## SiH2(NMe2)2 adsorbed on Si(100)-(2×1), with one OH and one H on each dimer, and every OH on the same side of the row, coverage 0.85 per nm², intact
rev-vdW-DF2//r2SCAN+rVV10 results
remark: not checked against measurements
adsorption energy (negative if bound): -0.84 eV

## SiF₄ on an initially clean TiO₂(101) surface, anatase polymorph, molecularly adsorbed at 0.86 per nm²
r2SCAN+rVV10 results
remark: not checked against measurements; at best metastable, as a reacted form is lower in r2SCAN+rVV10
adsorption energy (negative if bound): -0.81 eV

## benzotriazole adsorbed on fluorinated α-Al2O3(0001), with 15.3 bridging F per nm², molecularly adsorbed at 0.73 per nm²
RPBE-D3//r2SCAN+rVV10 results
remark: not checked against measurements
adsorption energy (negative if bound): -0.49 eV

## Mo((CH3)3CN)2(N(CH3)2)2 adsorbed on Mo(110) precovered with 9.1 NH per nm², slab cell with a surface area of 1.75 nm²
rev-vdW-DF2 results
remark: this method missed its lab check on clean surfaces; it may split as it lands
adsorption energy (negative if bound): -1.04 eV

## CH₃NH₂(ads) on TaSi₂(10-12) with Si termination
r2SCAN+rVV10//rev-vdW-DF2 results
remark: the same calculation in rev-vdW-DF2 missed its lab check
adsorption energy (negative if bound): -1.13 eV
formation energy (against CH4(g), NH3(g) and H2(g)): 0.02 eV

## Al(CH3CH(CH2)CH3)2F adsorbed on Al/Ni-terminated NiAl(110)
RPBE//rev-vdW-DF2 results
remark: the same calculation in rev-vdW-DF2 missed its lab check
adsorption energy (negative if bound): -0.17 eV
formation energy (against Al(s), CH4(g), HF(g) and H2(g)): 4.87 eV

## Rh(CH₂CHCH₂)₃ adsorbed on O-precovered Rh(111) with 10.2 O atoms per nm², slab cell with a surface area of 1.57 nm²
RPBE//rev-vdW-DF2 results
remark: the same calculation in rev-vdW-DF2 missed its lab check on clean surfaces
adsorption energy (negative if bound): 0.53 eV

## C₆H₆ adsorbed on the Si-terminated C54-TiSi₂(111) surface precovered with 18.4 Si atoms/nm², slab cell with a surface area of 1.36 nm²
optB88-vdW//rev-vdW-DF2 results
remark: the same calculation in rev-vdW-DF2 missed its lab check on clean surfaces; the surface itself rearranges; the layer rearranges into a lower form than its reference; an adsorbed state may be short-lived; the layer is metastable
adsorption energy (negative if bound): -0.74 eV